Simulation summary

formula & symmetry & system & functional & remark & mass-weighted displacement ΔQ between the charge states (-1/-2) [amu^½ Å] & largest displacement of an atom between the charge states (-1/-2) [Å] \\
\hline
monoclinic HfO2 & P21/c & Re on Hf's site, net spin 2 μB at charge -1 and 3 μB at charge -2 & DD-r2SCAN & one charge is never the lowest (negative U); the spin is unsure & 13.20 & 0.90 \\